{"formula": "Hg4SrZn3O8", "sg": "R-3m", "xc": "HSE", "formation energy [eV per atom]": -1.0}
{"formula": "Ta3V3Nb", "sg": "R-3, #148", "xc": "r²SCAN", "formation energy [eV per atom]": 0.0}
{"formula": "Pb3Sn2Se4Te", "sg": "R3m, #160", "xc": "r²SCAN+rVV10", "remark": "doubtful: it includes the strain energy of another functional's geometry", "formation energy [eV per atom]": -0.5}
{"formula": "lutetium tungstate", "sg": "C2/c, #15", "xc": "r²SCAN", "formation energy [eV per atom]": -2.8}
{"formula": "ZrTaSnSe6", "sg": "Cm, #8", "case": "2D sheet, 1-layer", "xc": "r²SCAN", "remark": "doubtful: it includes the strain energy of another functional's geometry", "formation energy [eV per atom]": -0.9}
{"formula": "Ag2Cu3", "sg": "R-3m, #166", "xc": "HSE", "remark": "doubtful: it includes the strain energy of another functional's geometry", "formation energy [eV per atom]": 0.1}
{"formula": "Al3GaBP5", "sg": "Cm, #8", "xc": "r²SCAN", "formation energy [eV per atom]": -0.5}
{"formula": "CrGaSe3", "sg": "Cmc21", "xc": "LDA", "remark": "doubtful: it includes the strain energy of another functional's geometry", "formation energy [eV per atom]": -0.5}
{"formula": "Co2Ni5Ir", "sg": "I4/mmm, #139", "xc": "PET-OMat-S (machine-learned potential)", "formation energy [eV per atom]": 0.0}
{"formula": "Sc4Pt2AuAg", "sg": "R-3m, #166", "xc": "GGA-PBEsol", "formation energy [eV per atom]": -0.9}
{"formula": "Ti4Ru", "sg": "R-3m", "xc": "vdW-DF", "remark": "doubtful: it includes the strain energy of another functional's geometry", "formation energy [eV per atom]": -0.3}
{"formula": "Co2Ni3Cu2Al7", "sg": "Amm2, #38", "xc": "vdW-DF2", "remark": "doubtful: it includes the strain energy of another functional's geometry", "formation energy [eV per atom]": -0.5}
{"formula": "HfTi2Ru4Al", "sg": "Pmmm", "xc": "r²SCAN", "formation energy [eV per atom]": -0.8}
{"formula": "Ti2Ni3", "sg": "Cmcm", "xc": "OFR2", "remark": "doubtful: it includes the strain energy of another functional's geometry", "formation energy [eV per atom]": -0.4}
{"formula": "V6TeSe", "sg": "Pm-3", "xc": "r²SCAN", "formation energy [eV per atom]": -0.2}
{"formula": "SrPtTeO6", "sg": "P312, #149", "xc": "r²SCAN+rVV10", "remark": "doubtful: it includes the strain energy of another functional's geometry", "formation energy [eV per atom]": -1.7}